Computed values

Within r2SCAN+rVV10, TlCu₂Br₃ (Cmc2₁) is found to have a volumetric mass density of 5.96 g cm⁻³ and a cohesive energy of 3.00 eV/atom. Within DFT (r2SCAN), NaCuFe₂S₄ (Pc) is found to have a volumetric mass density of 3.35 g cm⁻³ and a cohesive energy of 3.97 eV/atom. Within DFT (r2SCAN), Ba₄CoO₅ (Cmcm) is found to have a volumetric mass density of 5.94 g cm⁻³, a ΔE vs. competing phases of 53 meV/atom and a cohesive energy of 5.15 eV/atom. rubidium hexaiodoplatinate (P4/mnc) was studied in r2SCAN+rVV10, where its volumetric mass density equals 5.40 g cm⁻³, its ΔE vs. competing phases equals -58 meV/atom and its cohesive energy equals 2.74 eV/atom. YTh2HO5 (P3m1) was studied in DFT (r2SCAN), where its volumetric mass density equals 8.36 g cm⁻³, its ΔE vs. competing phases equals 13 meV/atom and its cohesive energy equals 7.23 eV/atom. Within DFT-PBEsol, ZrPd₂Zn (P6₃/mmc) is found to have a volumetric mass density of 9.24 g cm⁻³ and a DOS(E_F) of 0.54 per eV per atom. Within r2SCAN+U, Na₄NiSbO₆ (C2) is found to have a volumetric mass density of 4.58 g cm⁻³ and a ΔE vs. competing phases of 14 meV/atom. Cs₂CrI₄ (P2₁/c) was studied in r2SCAN+rVV10, where its volumetric mass density equals 4.27 g cm⁻³, its ΔE vs. competing phases equals 68 meV/atom and its cohesive energy equals 2.82 eV/atom. Within DFT (r2SCAN), delafossite copper aluminum oxide (R-3m) is found to have a volumetric mass density of 5.14 g cm⁻³, a ΔE vs. competing phases of -30 meV/atom and a cohesive energy of 5.58 eV/atom. In experiments on it, the density is 5.104 g/cm³ (rhombohedral, X-ray). Within DFT (r2SCAN), ThIrGe₂Si (Imm2) is found to have a volumetric mass density of 10.46 g cm⁻³, a ΔE vs. competing phases of 70 meV/atom, a cohesive energy of 5.81 eV/atom and a DOS(E_F) of 0.31 per eV per atom. Within r2SCAN+rVV10, AgPbI₃ (C2/m) is found to have a volumetric mass density of 5.94 g cm⁻³, a ΔE vs. competing phases of 22 meV/atom and a cohesive energy of 2.65 eV/atom. Within DFT-PBE, NpMn₂Ge₂ (I4/mmm) is found to have a volumetric mass density of 9.73 g cm⁻³, a ΔE vs. competing phases of -6 meV/atom, a cohesive energy of 4.28 eV/atom and a DOS(E_F) of 1.26 per eV per atom. Within r2SCAN+rVV10, calcium borohydride (P4₂/m) is found to have a volumetric mass density of 1.22 g cm⁻³, a ΔE vs. competing phases of 6 meV/atom and a cohesive energy of 3.45 eV/atom. Measurements on Ca(BH4)2 (phase not stated) find a density of 1.069 g/cm³. Within r2SCAN+rVV10, Tl2Ag2HfSe4 (P42/nnm) is found to have a volumetric mass density of 7.42 g cm⁻³, a ΔE vs. competing phases of 53 meV/atom and a cohesive energy of 3.85 eV/atom. Li2SiO3 (C2221) was studied in DFT (r2SCAN), where its volumetric mass density equals 2.57 g cm⁻³ and its cohesive energy equals 5.42 eV/atom. When Li2SiO3 (Cmc21) is measured, the density is 2.52 g/cm³. SrCeN2 (R-3m) was studied in DFT (r2SCAN), where its volumetric mass density equals 6.19 g cm⁻³, its ΔE vs. competing phases equals -115 meV/atom and its cohesive energy equals 5.24 eV/atom. β-Fe₂O(PO₄) was studied in r2SCAN+U, where its volumetric mass density equals 4.11 g cm⁻³. As measured, Fe2O(PO4) (Pnma) has a density of 4.18 g/cm³ (single crystal, direct density measurement). CeMgPt (P-62m) was studied in DFT (r2SCAN), where its volumetric mass density equals 8.79 g cm⁻³, its cohesive energy equals 4.70 eV/atom and its DOS(E_F) equals 1.22 per eV per atom. Within DFT (r2SCAN), ThPdSn (R3m) is found to have a volumetric mass density of 10.10 g cm⁻³, a ΔE vs. competing phases of 47 meV/atom, a cohesive energy of 5.34 eV/atom and a DOS(E_F) of 0.04 per eV per atom. CaNi₂O₄ (Imma) was studied in r2SCAN+U, where its volumetric mass density equals 4.57 g cm⁻³ and its ΔE vs. competing phases equals 76 meV/atom. Within DFT (r2SCAN), SrHgSn (P6₃mc) is found to have a volumetric mass density of 7.70 g cm⁻³, a ΔE vs. competing phases of -33 meV/atom, a cohesive energy of 2.48 eV/atom and a DOS(E_F) of 0.08 per eV per atom. Within r2SCAN+rVV10, KMnHCl₂ (P4/mmm) is found to have a volumetric mass density of 2.79 g cm⁻³ and a cohesive energy of 3.25 eV/atom. Within optB86b-vdW, SiH₂F₂ (Fmm2) is found to have a volumetric mass density of 1.69 g cm⁻³ and a ΔE vs. competing phases of 22 meV/atom. LuPaRh₂ (P2₁/c) was studied in DFT (r2SCAN), where its volumetric mass density equals 12.52 g cm⁻³, its ΔE vs. competing phases equals 6 meV/atom and its DOS(E_F) equals 0.74 per eV per atom. K₂FeScO₄ (I-4) was studied in r2SCAN+rVV10, where its volumetric mass density equals 3.08 g cm⁻³, its ΔE vs. competing phases equals 101 meV/atom and its cohesive energy equals 5.15 eV/atom. EuIrGa (Pnma) was studied in DFT (r2SCAN), where its volumetric mass density equals 11.44 g cm⁻³, its cohesive energy equals 4.74 eV/atom and its DOS(E_F) equals 0.73 per eV per atom. Within r2SCAN+D4, dithionitronium hexafluoroarsenate (C2/m) is found to have a volumetric mass density of 2.76 g cm⁻³ and a ΔE vs. competing phases of 76 meV/atom. Experiment gives (NS2)(AsF6) (C2/m) a density of 2.66 g/cm³ (monoclinic, single crystal, 293 K, X-ray density, X-ray diffraction). Within DFT (r2SCAN), Cu₂ZnTcO₆ (P-1) is found to have a volumetric mass density of 6.03 g cm⁻³, a ΔE vs. competing phases of 77 meV/atom, a cohesive energy of 4.43 eV/atom and a DOS(E_F) of 0.12 per eV per atom. CsPbSn (C2) was studied in DFT (r2SCAN), where its volumetric mass density equals 5.36 g cm⁻³ and its cohesive energy equals 2.52 eV/atom. KMn₆O₁₂ (P-1) was studied in r2SCAN+U, where its volumetric mass density equals 3.29 g cm⁻³ and its ΔE vs. competing phases equals 64 meV/atom. Within r2SCAN+rVV10, Ac₃BiSe₃ (R3c) is found to have a volumetric mass density of 8.52 g cm⁻³, a ΔE vs. competing phases of 13 meV/atom and a cohesive energy of 5.22 eV/atom. Within DFT (r2SCAN), ZnBe₂N₂ (R3m) is found to have a volumetric mass density of 4.53 g cm⁻³ and a cohesive energy of 4.50 eV/atom.